First-principles data

Compound, Case, Functional, Remark, Result
"free-standing ZrO2 slab (parent phase: polar orthorhombic Pca21, orientation: (011), cation layers: 8)", "polar axis c, at +3% biaxial strain, with 1 × (OH⁻ added on the positive face and H⁺ added on the negative face) per 40 Å² cell", PBEsol on r²SCAN+rVV10 geometries, not checked against measurements; includes the effect of the field from its faces' net charge, "excess energy per surface area (mean of both faces, relative to the equally strained crystal and free H2O at 0 K) 1.075 J/m²; energy relative to the bulk monoclinic (P21/c) phase without strain and free H2O at 0 K 458.4 meV per cation"
"free-standing HfO2 slab (parent phase: polar orthorhombic Pca21, orientation: (011), cation layers: 8)", "polar axis c, with 1 × (O replaced by NH) on each face per 37 Å² cell", one-shot HSE06 on r²SCAN+rVV10 orbitals and geometries, not checked against measurements; includes the effect of the field from its faces' net charge; it may have no barrier to the lower form; only metastable, "surface excess energy per unit area, averaged over the top and bottom surfaces and referenced to the crystal and free NH3 and H2O at 0 K 2.152 J m-2; formation energy relative to bulk monoclinic P21/c and gas-phase NH3 and H2O at 0 K 695.4 meV per cation"